Compound	System	Method	Remark	Result
antipolar orthorhombic (Pbca) HfO2 with Y on 3.12% of the cation sites, Sc on 3.12% of the cation sites and compensating vacancies on 1.56% of the O sites	stress-free, one quasi-random Hf30YScO63 cell	HSE06 on r2SCAN+rVV10 geometries	not checked against measurements	E − E_Pca2_1 -9.1 meV per formula unit
gaseous PhEt	name: ethylbenzene	PBE0-D3(BJ)//ωB97X-D3(BJ)	-	vertical IE 8.73 eV; adiabatic IP 8.50 eV
polar Pca2₁ phase of ZrO$_2$ with 12.5 cat.% Lu and 12.5 cat.% Nb	cell and ions relaxed to zero stress, single Zr$_{24}$Lu$_4$Nb$_4$O$_{64}$ SQS cell	r2SCAN+rVV10	not checked against measurements	calculated VBM–CBM gap (counting any defect levels) 3.4 eV
monoclinic (P21/c) HfO2 with Y on 6.25% of the cation sites and Nb on 6.25% of the cation sites	stress-free, one quasi-random Hf28Y2Nb2O64 cell	r2SCAN+rVV10	-	Bader charge of Y (average) 2.24 e; Bader charge of Hf (average) 2.72 e; Bader charge of Nb (average) 2.88 e; Bader charge of O (average) -1.35 e